| Crystal | Space group | System | Theory | Result |
|---|---|---|---|---|
| ScRh4In3 | Pmmm, no. 47 | -1.5% uniaxial strain along [010] | PBEsol | DOS near EF (about ±0.2 eV) 0.269 states/eV per atom; strain energy 1.750 meV per atom; uniaxial stress σ (positive in tension) -2.126 GPa |
| Sn3CdS4 | Pm-3m, no. 221 | - | PET-OMat-S (machine-learned potential) | polycrystalline longitudinal sound velocity 4.260 km s⁻¹; polycrystalline transverse sound velocity 2.287 km s⁻¹; Debye temperature from elastic wave velocities 263.4 K |